HfTaVSi6 [P2], Ga substituting for Si (next to 1 Hf, 5 Si, 1 Ta and 3 V), 1/24 substitution
functional: HSE06 hybrid DFT
ΔE_sub: 0.48 eV

Ga6Al2N3As5 [P1], C substituting for N (site 2 of 3), 1/6 substitution
functional: r2SCAN meta-GGA
ΔE_sub: 1.86 eV

InSb, Al substituting for In, 1/16 substitution
functional: MACE-MPA-0 (machine-learned potential)
ΔE_sub: -0.09 eV

2H-BaNiO3, Re substituting for Ni, 1/6 substitution
functional: vdW-DF-cx
ΔE_sub: -2.47 eV

Zn6S2Se3Te [Cm], Sb substituting for Se (site 2 of 3), 1/9 substitution
functional: DFT (PBEsol)
ΔE_sub: 2.44 eV

Ag2In2GeSe6 [Cc], Bi substituting for Ge, 1/4 substitution
functional: PET-OMat-S (machine-learned potential)
ΔE_sub: 1.43 eV

Ti3Si5C8 [Pm], Ge substituting for C (site 3 of 8), 1/16 substitution
functional: DFT (PBEsol)
ΔE_sub: 3.11 eV

Sn2InSbSe5 [P21], Tl substituting for Sn (2-fold site), 1 in 8
functional: r²SCAN+rVV10
ΔE_sub: 0.14 eV

cuprite (Cu2O), In substituting for Cu, 1/32 substitution
functional: AM05
remark: doubtful: it includes the strain energy of another functional's geometry
ΔE_sub: 0.03 eV

Heusler Co2MnGa [Fm-3m], Ti substituting for Co, 1 in 16
functional: MACE-MPA-0 (machine-learned potential)
ΔE_sub: 0.15 eV

V3SnO8 [P2], Ta substituting for V (site 2 of 3), 1 in 6
functional: HSE06 hybrid DFT
remark: doubtful: it includes the strain energy of another functional's geometry
ΔE_sub: -1.93 eV

ordered Sn0.375Ge0.625 [Cm], Al substituting for Sn (site 3 of 3), 1/12 substitution
functional: PET-OMAD-S (machine-learned potential)
ΔE_sub: 0.13 eV

HfTi5AlC3 [R3m], Zr substituting for Hf, 1 in 4
functional: r²SCAN+SOC
remark: doubtful: it includes the strain energy of another functional's geometry
ΔE_sub: 0.01 eV

H6AsNO4 [I-42d], S substituting for N, 1/4 substitution
functional: r²SCAN+D3(BJ)-ATM
remark: doubtful: the cell's symmetry or starting geometry may have kept it from a lower structure
ΔE_sub: 4.24 eV

InS [Pnnm], Sb substituting for S, 1/16 substitution
functional: r²SCAN+rVV10+SOC
remark: doubtful
ΔE_sub: 2.64 eV

Ba2CaAl2P4 [P-1], Sc substituting for Ca, 1/4 substitution
functional: N12
ΔE_sub: -0.28 eV